First-principles data

Calculations on tetragonal Hf₂TiSi₂ in P4/mbm with HSEsol yield a calculated band gap of 0.00 eV.

With r²SCAN+D3(BJ), we obtain for tetragonal LaIr₂GaGe (100) in P4/nmm (6.3 Å thick) a calculated band gap of 0.00 eV.

With PBEsol, we obtain for monoclinic InGa₆P₄Sb₃ in Cm a calculated band gap of 0.00 eV.

With HISS, we obtain for trigonal BaMgBiH (112̄0) in P3m1 (12.0 Å thick) a calculated band gap of 1.92 eV.

Calculations on trigonal RbGeO₆I in P312 with PBEsol yield a calculated band gap of 2.68 eV.

Calculations on the (10-11) surface of CaPt6B2 in P6/mmm (10.8 Å film) with PBEsol yield a calculated band gap of 0.00 eV.

Calculations on monoclinic ordered InCl₀.₆I₀.₄ in C2/m with PBEsol (remark: doubtful: it relaxed to a cell whose proportions differ from the given one's by over 8%) yield a calculated band gap of 0.63 eV.

With r2SCAN, we obtain for orthorhombic Co₂HfSi₂ in Fmmm a calculated band gap of 0.00 eV.